Computed values

amorphous Al₂O₃ with 7.2×10¹⁴ OH/cm², H2 adsorbed on a full inhibitor layer of 1,2,4-triazole (bound by triazole + OH* → C2H2N3* + H2O; 2.7 per nm²), in-plane cell area 1.11 nm² by ωB97M-V//r2SCAN+rVV10 (remark: r2SCAN+rVV10 missed its lab check on layers' densities and losses; one patch of a glass that a learned potential made; the slab has a lower form) -> molecular adsorption energy (negative if bound) -0.10 eV
NiAl(110) at a terrace Cl density of 4.3 per nm², etch step *AlCl2 + *Cl → AlCl3(g) (the Al is an adatom, and takes Cl from the terrace), 0.92 nm² slab cell by RPBE//r2SCAN+rVV10 (remark: not checked against measurements) -> reaction energy (to the separated products) 0.50 eV, reaction energy (to the adsorbed products, before desorption) -0.14 eV, desorption energy of the gaseous product 0.63 eV
amorphous InGaZnO4 (cooled at 270 K/ps), Zn atom (bonded to 4 O; 2.10 Å from the defect) at an O vacancy holding one H (charge +1; as H on metal; the missing O was bonded to 1 Ga and 3 Zn; nearest metals Ga at 1.8 Å, Zn at 2.1 Å, Zn at 2.3 Å, Zn at 2.8 Å and Zn at 2.9 Å) by r²SCAN (remark: such values missed their lab check; a learned potential made the glass) -> quadrupole coupling C_Q of ⁶⁷Zn 36.2 MHz, field-gradient asymmetry η 0.53
monoclinic Ga₂O₃, N-on-O substitution neighboring a N-on-O substitution (N_O–N_O), charge -1, spin 1/2, on the O site with 3 Ga at a mean 1.87 Å and the O site with 3 Ga at a mean 1.87 Å, about C2h symmetry, nucleus: O with 3 Ga at 1.84 to 1.95 Å, 3.15 Å from the atom with the most spin, mean of 2 alike by r2SCAN on HSE06 geometries (remark: this charge is never the stable one) -> quadrupole coupling eQVzz/h of ¹⁷O 6.45 MHz, net spin on the atom (in its Voronoi cell) 0.011 electrons
amorphous SiO₂ with 4.1×10¹⁴ OH/cm², reaction O-H* + Ru(cymene)(chd) → O-Ru(chd)(cymene·H)* (Ru(cymene)(chd) = (1,3-cyclohexadiene)(p-cymene)ruthenium) at a full inhibitor layer of (dimethylamino)trimethylsilane (bound by SiMe3(NMe2) + H* → SiC3H9* + C2H7N; 2.8 per nm²), less one molecule per cell,, in-plane cell area 1.45 nm², pressure of the gas 10 Pa by transition-state theory on ωB97M-V//r2SCAN+rVV10 (remark: not checked against measurements; one patch of a glass that a learned potential made; the slab has a lower form; with estimated vibrations) -> log10 of the rate constant of the reaction from the adsorbed state in s⁻¹ (250 °C) -12.9
single Mn atom on freestanding 1T-PtS₂ monolayer with two S vacancies at nearest sites on opposite faces by HSE06+rVV10 on r2SCAN+rVV10 geometries (remark: the same calculation in r2SCAN+rVV10 missed its lab check; the empty opening is metastable) -> energy relative to the free atom (at the transition state for passing through) -2.37 eV, energy relative to an adatom on the pristine sheet (at the transition state for passing through) -0.04 eV
amorphous oxide with a metal composition of In:Ga:Zn = 3:1:2, O atom (bonded to 2 In and 2 Zn; 2.68 Å from the defect) at interstitial H (charge +1; as a hydroxyl; nearest metals Zn at 2.3 Å, Zn at 2.3 Å, Zn at 2.5 Å, In at 2.6 Å and In at 2.7 Å) by r²SCAN (remark: not checked against measurements; a learned potential made the glass; without the cell's charged background, about 0.2 eV higher per unit of positive charge; with the core hole its sign may differ) -> initial-state O 1s binding-energy shift (relative to its element's mean in the defect-free film) 0.24 eV, initial-state O 1s binding-energy shift (relative to the same atom without the defect) 0.11 eV
the gas-phase dissociative electron attachment e⁻ + Co(acac) → Co + acac⁻, acac: acetylacetonato by B2GP-PLYP-D3(BJ)//ωB97X-D3(BJ) (remark: not checked against measurements; spin-contaminated; an electronic state is unsure) -> thermochemical threshold energy at 0 K 0.46 eV
amorphous oxide with a metal composition of In:Ga:Zn = 2:1:1, nearest metal to an H on metal at interstitial H (charge -1) by LAK on r2SCAN geometries (remark: such values missed their lab check; a learned potential made the glass; some sites include a lasting rearrangement of the glass; most sites probably have a lower form) -> size of the quadrupole coupling C_Q of ⁷¹Ga (highest of 7 sites where that is Ga) 29.0 MHz, scatter (1σ) of the size of the quadrupole coupling C_Q of ⁷¹Ga (over 7 sites where that is Ga) 9.6 MHz, size of the quadrupole coupling C_Q of ⁷¹Ga (mean over the 3 sites where it's bonded to 3 O and 1 H) 23.7 MHz, size of the quadrupole coupling C_Q of ⁷¹Ga (mean over the 4 sites where it's bonded to 4 O and 1 H) 10.5 MHz
pristine Cu(111), I atom (in ISi; bonded to Si) of reacted SiI4 (split into ISi (on Cu) and 3 × I (on Cu)), 1.14 nm⁻² coverage by r2SCAN ΔSCF on r2SCAN+rVV10 geometries (remark: not checked against measurements; other products may be lower; a charge-transfer final state, so the main line may lie higher) -> core-level I 3d5/2 binding-energy shift (relative to I bonded to Si in gaseous SiI4, after adding the adsorbate-free surface's work function) -2.08 eV, final-state (screening) part of the I 3d5/2 shift (relative to I bonded to Si in gaseous SiI4, after adding the adsorbate-free surface's work function) -2.23 eV
the gas-phase reaction InCl2(NCO) → InCl2 + NCO by PBE0-D3(BJ) (remark: not checked against measurements) -> bond dissociation enthalpy at 298 K 331.7 kJ/mol, reaction entropy at 298 K and 1 bar 157 J/(mol K)
one Ir atom on a perfect, vacancy-free 1T-TiS₂ ML sheet (freestanding) by RPBE on r2SCAN+rVV10 geometries (remark: not checked against measurements) -> barrier to pass through the sheet from where it lands 1.26 eV, barrier to pass through the sheet from its deepest site 1.45 eV
N at the coincidence interface of Ir(111) with N-terminated WC-type TaN(0001), 1 solute per 1.02 nm², 16:13 surface unit cell match, twist angle 13.9°, TaN strain 2.7% and 2.7% by r²SCAN (remark: this method missed its lab check; an idealized interface, with no sites tried inside the TaN; the fracture surfaces are metastable) -> Rice-Wang change in the work of separation per solute atom (negative if embrittling) (solute on the Ir fracture surface) -2.37 eV, change in the work of separation per area (solute on the Ir fracture surface) -0.37 J/m²
Ni(Me-amd) adsorbed on Ni/Si-terminated NiSi(111), Me-amd: N,N'-dimethylacetamidinate by rev-vdW-DF2 -> shortest bond from adsorbate Ni to surface Si 2.21 Å, shortest bond from adsorbate Ni to surface Ni 2.49 Å, shortest bond from adsorbate N to surface Si 1.84 Å, longest C-N bond length within the adsorbate 1.46 Å, C-C bond length within the adsorbate 1.50 Å, Ni-N bond length within the adsorbate 1.90 Å
bare GaN(10-10), C atom (in CH3In; bonded to 3 H and In) of reacted InMe3 (split into CH3In (on Ga and N), CH3 (on N) and CH3 (on Ga)), coverage 1.01 per nm² by r2SCAN+rVV10 (remark: other products may be lower) -> bond length C-H 1.09 Å, bond length C-In 2.15 Å, height above the adsorbate-free surface's top heavy atom 3.5 Å
amorphous In-Zn oxide (In:Zn = 1:2), Zn atom (bonded to 5 O; 3.62 Å from the defect) at an O vacancy holding two H (charge 0; as two H on metals; the missing O was bonded to 2 In and 2 Zn; nearest metals Zn at 1.9 Å, In at 2.1 Å, In at 2.2 Å, Zn at 3.0 Å and Zn at 3.3 Å) by LAK on r2SCAN geometries (remark: such values missed their lab check; a learned potential made the glass) -> quadrupole coupling C_Q of ⁶⁷Zn 22.0 MHz